Computed values

Zn6S5Se (P3m1) was studied in PBE, where its CBM effective mass equals 0.16 m_0. Within AM05, Cd2SnSiO6 (R3) is found to have a CBM effective mass of 0.21 m_0.